DFT results

Q: What does DFT (r2SCAN) give for LaCu9Ag2 [R-3m]?
A: The 5d orbital population per La atom (occupied states) is 2.7, the band center ε_5d − E<sub>F</sub> of occupied La states is -3.06 eV, the 4f orbital population per La atom (occupied states) is 0.2, the band center ε_4f − E<sub>F</sub> of occupied La states is -2.52 eV, the 3d orbital population per Cu atom (occupied states) is 9.8 and the band center ε_3d − E<sub>F</sub> of occupied Cu states is -3.03 eV.

Task: estimate the DFT (r2SCAN) result for yttrium germanide (Y<sub>2</sub>Ge<sub>5</sub>) [Pmmn, orthorhombic].
Answer: 4d orbital population per Y atom (occupied states) 2.2, band center ε_4d − E<sub>F</sub> of occupied Y states -2.47 eV, 4s orbital population per Ge atom (occupied states) 1.4, band center ε_4s − E<sub>F</sub> of occupied Ge states -8.24 eV, 4p orbital population per Ge atom (occupied states) 2.7 and band center ε_4p − E<sub>F</sub> of occupied Ge states -2.80 eV